1. gas-phase reaction Rh(allyl)(cod) → Rh(allyl) + cod, cod: 1,5-cyclooctadiene: ωB97M(2)//PBE0-D3(BJ) (remark: not checked against measurements) bond dissociation enthalpy at 298 K 316.2 kJ mol⁻¹
2. low-density amorphous InGaZnO4 (4.75 g/cm³), O atom (bonded to 2 Ga and 1 Zn at 1.84 to 1.95 Å), pristine structure from quench run 6: r²SCAN (remark: such values missed their lab check; a learned potential made the glass) ¹⁷O QCC (C_Q) 4.89 MHz, EFG tensor asymmetry 0.41